DFT results

| compound | symmetry | system | theory | calculated E_g [eV] |
|---|---|---|---|---|
| monoclinic GeSi3 | P2/m | -1.5% biaxial strain in (010), no Poisson relaxation | HISS | 0.90 |
| Li2H4O2BrI | Pmm2 | +1% uniaxial strain along [001], other dimensions held | evGW@r²SCAN | 7.16 |
| orthorhombic BeZnTe2 | Pmc2_1 | - | optB88-vdW | 1.69 |
| tetragonal Hg2SnGeAs4 | I-42m | - | HSE12s | 0.00 |